Task: estimate the HSE06 on r2SCAN geometries result for an O atom (bonded to 2 In, 1 Ga and 1 Zn; 3.00 Å from the defect) at interstitial H (charge -1; as H on metal; nearest metals Ga at 1.7 Å, Zn at 1.7 Å, Zn at 3.4 Å, In at 3.6 Å and Zn at 3.6 Å) in amorphous InGaZnO4 of low density (4.75 g/cm³) (remark: such values missed their lab check; a learned potential made the glass; usually not the lowest form at this charge).
Answer: ¹⁷O QCC (C_Q) 2.05 MHz